Calculated properties

| Formula | Symmetry | Case | measured | Method | Remark | Result |
|---|---|---|---|---|---|---|
| PbSnS₂ | Amm2 | under biaxial strain of -1% in the (001) plane | unstrained PbSnS2 (Pnma): optical gap = 1.05 eV | GW (G₀W₀@r2SCAN) | - | computed energy gap 0.63 eV |
| Sb2InSn | P4/mmm | -1% biaxial strain in the (001) plane | - | optB88-vdW | doubtful | energy relative to the unstrained structure 2.151 meV/atom |
| In₃Sb₂As | I4̄m2 | - | - | r²SCAN | - | heat of formation -0.27 eV atom⁻¹ |
| Ti4AuAsO2 | P-6m2 | - | - | PBEsol+U | - | DOS near EF (about ±0.2 eV) 0.457 states/eV per atom |
| UAu2Sn | R-3m | +1.5% uniaxial strain along [1-100] | - | GGA-PBEsol | - | net magnetization 0.00 μB/atom |
| KCu₄S₃ | P4/mmm | under biaxial strain of +2% in the (001) plane | - | HSE | - | atomic volume 18.0 A^3/atom |
| ZnPbHg₆Se₈ | Pm | - | - | DFT-LDA | doubtful: it includes the strain energy of another functional's geometry | heat of formation -0.23 eV atom⁻¹ |
| Nb₂Fe₇ | Fmmm | - | - | GGA-PBEsol | doubtful | DOS near EF (about ±0.2 eV) 1.015 states/eV per atom |
| Cs2YBiS4 | P2/m | - | - | PET-OMAD-S (machine-learned potential) | - | Hill-averaged shear modulus GH 24.33 GPa; Young's modulus (Voigt–Reuss–Hill average) 61.03 GPa; ν (Hill average) 0.254; longitudinal wave velocity of the polycrystalline aggregate 3.842 km/s; aggregate shear-wave velocity VS 2.206 km/s; Debye temperature derived from elastic moduli 238.2 K |
| calcium scandate | Pnma | at 5 GPa | - | r²SCAN | - | maximum first-shell bond length around oxygen 2.398 Å; relative change in volume ΔV/V0 -2.998 % |
| Al2Ga2P3As | P3m1 | - | - | HSE | - | threshold energy for strong absorption (10 per micrometer) 3.463 eV; reflectance at 589 nm 26.28 %; refractive index at 589 nm 3.104; k (589 nm) 0.000; refractive index at 193 nm 2.008; k (193 nm) 3.059 |
| TlSe-type In₀.₅Ga₀.₅Te | - | - | - | HSE12 | - | computed Eg^dir 0.366 eV |
| Nb₂Mo₂CN₃ | P3m1 | at 4.5 GPa | - | r²SCAN | - | atomic volume 10.5 A^3/atom |
| Ga₄NAs₃ | Pmm2 | - | - | GGA-PBEsol | - | computed energy gap 0.00 eV |
| HgPbSeTe | R3m | - | - | PET-OMat-S (machine-learned potential) | - | lowest zone-center optical phonon frequency (negative if imaginary) 10.43 cm⁻¹ |
| TiTa₂SiC₄ | R3m | - | - | WC | - | DOS near EF (about ±0.2 eV) 0.229 states/eV per atom |